Calculated properties

crystal & system & theory & remark & spin density integrated over the atom's Voronoi cell [electrons] \\
\hline
Si (silicon) & pair made of a substitutional C atom and a substitutional S atom, charge +1, spin 1/2, about C3v symmetry, nucleus: Si with 1 C at 1.91 Å and 3 Si at 2.37 to 2.41 Å, 1.91 Å from the atom with the most spin, mean of 3 alike & PBEsol on HSE06 geometries & sensitive to the k-mesh & 0.011 \\